{"compound": "elementary step cyclo[C(CH2CH3)CH2CH2CH2CH]* → cyclo[C(CH2CH3)CH2CH2CHCH]* + H* on the Al/Ir-terminated IrAl(110) surface", "method": "RPBE//rev-vdW-DF2", "remark": "not checked against measurements", "reaction energy with each species adsorbed separately [eV]": -0.05}
{"compound": "TiN(100) (clean surface)", "system": "reaction Hthd → C11H19O2* + H* (by C-H scission, with the H going to the surface's N; Hthd = 2,2,6,6-tetramethyl-3,5-heptanedione (enol)), in-plane cell area 1.78 nm²", "method": "optB88-vdW//r²SCAN+rVV10", "remark": "not checked against measurements", "reaction energy to the adsorbed products, relative to the separated reactants [eV]": -0.17}
{"compound": "otherwise H-passivated Si(001)-2×1 surface with non-rebonded SB steps", "system": "reaction SiH3* + H* → SiH2* + H2(g) (elimination from an adsorbed fragment; the group's H leaves with the other site's H) at two neighbouring atoms of a step's edge (Si-SiH3 and Si-H), in-plane supercell area 4.73 nm²", "method": "RPBE//r²SCAN+rVV10", "remark": "not checked against measurements", "ΔE_r at the best site identified, products at infinite separation [eV]": 0.92}
{"compound": "surface dissociation step SiHF2* + * → SiF2* + H* on Co/Si-terminated CoSi2(110)", "method": "r²SCAN+rVV10//rev-vdW-DF2", "remark": "not checked against measurements", "reaction energy with each species adsorbed separately [eV]": 0.02}
{"compound": "the reaction Al(CH3CH(CH2)CH3)I* → Al(CH3CH(CH2)CH3)* + I* on Al-terminated θ-CuAl2(001)", "method": "RPBE//rev-vdW-DF2", "remark": "this method puts whole depositions too far uphill", "reaction energy with each species adsorbed separately [eV]": 0.16}
{"compound": "reaction Si(CH3)3(OC(CF3)(CHC(CF3)(O)))* → hfac* + Si(CH3)3* on Ir(111)", "system": "hfac: hexafluoroacetylacetonate", "method": "rev-vdW-DF2", "remark": "not checked against measurements", "reaction energy with each species adsorbed separately [eV]": 0.01}
{"compound": "the reaction CCHCHCHC* → CCHCHCC* + H* on Cu(111)", "method": "RPBE//rev-vdW-DF2", "remark": "not checked against measurements", "reaction energy with each species adsorbed separately [eV]": 0.75}
{"compound": "POF3(ads) → PF2O(ads) + F(ads) on the Rh(211) surface", "method": "r²SCAN+rVV10//rev-vdW-DF2", "remark": "not checked against measurements; the slab's lower magnetic state isn't used", "reaction energy with each species adsorbed separately [eV]": -1.14}